Calculated properties

## Ag3ZnIn in P-1
r²SCAN results
average partial charge on silver by Bader partitioning: -0.18 e
average partial charge on zinc by Bader partitioning: 0.22 e
average partial charge on indium by Bader partitioning: 0.32 e